| Crystal | Space group | Case | Theory | Calculated smallest valence-to-conduction band gap at the same k-point [eV] |
|---|---|---|---|---|
| Rb2MgFeH6 | P-3m1 | (11-20) surface, 6.0 Å film | DFT-r2SCAN | 1.146 |
| BiSb3S2Te4 | Pm, No. 6 | atomically thin sheet, number of layers: 2 | HSEsol | 0.805 |
| LaAuS2 | R-3m, No. 166 | - | N12-SX | 3.616 |
| CsTiSeS2 | P-1, No. 2 | (100) slab, 5.4 Å thick film | HSEsol+SOC | 2.175 |